compound; space group; method; calculated electronic band gap [eV]
AgAu3I4; C2/m, no. 12; HSE06+D3; 2.29
K2WF7; P21, no. 4; r²SCAN+U; 2.03
BeSiO3; Aem2, no. 39; PBE0; 8.30
ZnBe2MoN4; Pmn21; HSE; 3.55
KThTa2N5; P4/mmm, no. 123; HSE; 0.37
VIr3; P63/mmc, no. 194; GGA-PBE; 0.00
MgZnTi2O6; R3; an optimally tuned hybrid with spin-orbit coupling; 5.51
Fe3Ir4Al; P4/mmm; r²SCAN; 0.00